DFT results

## tetragonal LaNiGe3 [I4mm, #107]
r2SCAN results
volume per atom: 19 Å³ per atom

## Ga2S2Te [I41md]
RS-DDH+SOC results
theoretical energy gap: 3.2 eV

## orthorhombic Na2AgCl3 [Immm, #71], (001) biaxial strain, ε = +2%
r2SCAN results
remark: without LO-TO splitting
maximum zone-center phonon frequency (no LO-TO splitting): 180 1/cm

## orthorhombic ordered Ga0.25Al0.75N [Amm2, #38], uniaxial ε_[100] = +2%, ε⊥ = 0
r2SCAN results
strain energy per atom: 5.183 meV/atom
uniaxial normal stress (compression negative): 7.952 GPa

## CdHg4SSeTe3 [Cm]
r2SCAN+D3(BJ)-ATM results
volume per atom: 32 Å³ per atom

## orthorhombic TiCuGaAl [Pmmm, #47], in the HfCuGaAl lattice
PBEsol results
theoretical energy gap: 0.0 eV

## tetragonal NbIrCo2 [P4/mmm, #123], (110) in-plane biaxial strain of +1.6%, no out-of-plane cell relaxation
PBEsol results
theoretical energy gap: 0.0 eV

## hexagonal SrHOI [P63mc, #186]
r2SCAN results
directionally averaged hole effective mass (harmonic mean): 0.890 m0

## rhombohedral RbLaO2 [R3m, #160]
r2SCAN results
remark: without LO-TO splitting
maximum zone-center phonon frequency (no LO-TO splitting): 419 1/cm

## YInI4 [C2/m]
r2SCAN+rVV10 results
⟨d⟩ from the In site to its 6 NNs: 3.407 Å

## monoclinic Rh3NiGa2 [P2/m, #10], in the Rh3PtGa2 lattice
HISS results
theoretical energy gap: 0.0 eV

## orthorhombic Sr2Mg4BiSb3 [Amm2, #38]
PBEsol results
remark: doubtful: the cell and its end members may not have kept one structure
alloy formation enthalpy from the I4/mmm parent compounds SrMg2Bi2 and SrMg2Sb2: 0.893 meV/atom

## Mn2FeGe [F-43m]
r2SCAN results
remark: doubtful
G_VRH: 30.09 GPa
polycrystalline Young's modulus (Hill): 84.17 GPa
single-crystal elastic constant C11: 139.1 GPa
single-crystal elastic constant C12: 138.1 GPa
single-crystal elastic constant C44: 97.88 GPa
Poisson's ratio (Voigt–Reuss–Hill average): 0.399

## hexagonal KIO3 [P63, #173]
PBEsol results
remark: without LO-TO splitting
maximum zone-center phonon frequency (no LO-TO splitting): 803 1/cm

## tetragonal ordered In0.5Al0.5As0.5Sb0.5 [P-4m2, #115]
r2SCAN results
a-axis length: 4.327 Å
lattice parameter c: 12.29 Å
volumetric mass density: 4.887 g/cm3
nearest-neighbor distance averaged over all atoms: 2.608 Å

## Ru3GeSi2 [P4/mmm]
HSE06 results
average DOS within approximately ±0.2 eV of the Fermi level: 0.119 states/eV per atom